ZnCuRhLa(11-20) surface in R3m, No. 160 (4.3 Å film) was studied in MACE-MPA-0 (machine-learned potential), where its surface formation energy equals 0.96 J m⁻².